Compound	Symmetry	Case	Functional	Remark	Result
Cu2Ni (1 0 0)	Immm	slab thickness = 5.0 Å	DFT (PBE)	doubtful: it includes the strain energy of another functional's geometry	surface energy 1.84 J/m^2
cubic O3SrTi	-	neutral Sr-on-Ti antisite (SrTi), 35-atom supercell	DFT (PBE)	-	maximum atom-resolved spin moment 0.110 μB
bct Sn	I4/mmm	-	DFT (PBE)	-	electronic density of states near the Fermi level (within about 0.4 eV) 0.550 states/eV per atom; elastic stiffness constant C11 58.10 GPa; elastic stiffness constant C12 44.36 GPa; elastic stiffness constant C13 47.87 GPa; elastic stiffness constant C33 39.66 GPa; elastic stiffness constant C44 12.38 GPa
La3Sc (1 0 0)	Imm2	slab thickness = 3.6 Å	DFT (PBEsol)	-	WF 2.74 eV
wurtzite MgTe	P63mc	(11-20) surface, 11.4 Å film	DFT (PBEsol)	-	mean nearest-neighbour distance 2.748 Å; z_max − z_min of the slab's atomic positions 9.486 Å; shortest interatomic distance 2.711 Å
PdPtGe2	Pmc21	-	DFT (PBEsol)	-	enthalpy of formation -0.51 eV atom⁻¹
Al6HfNb (0 1 0)	C2/m	slab thickness = 7.8 Å	DFT (PBE)	-	calculated band-gap energy 0.00 eV
ordered In0.75Al0.25P	Amm2	-	DFT (PBE)	-	highest phonon frequency at q = 0 for the cell used in the calculation 379.2 1/cm
GaAlPSb	P3m1	-	PET-OMAD-S (machine-learned potential)	-	K0 60 GPa
ordered Ge0.5Si2Sn0.5C2	P3m1	B substitutional on C (BC) (site 1 of 4), 1 of 12 replaced	r2SCAN meta-GGA	-	electronic density of states near the Fermi level (within about 0.4 eV) 0.058 states/eV per atom
Al4CuNi	P3m1	Ge substitutional on Al (GeAl) (next to 3 Ni), 1 of 16 replaced	DFT-LDA	-	electronic density of states near the Fermi level (within about 0.4 eV) 0.381 states/eV per atom
CHf4N3 (11-20)	R-3m	slab thickness = 8.0 Å	r2SCAN meta-GGA	-	WF 3.33 eV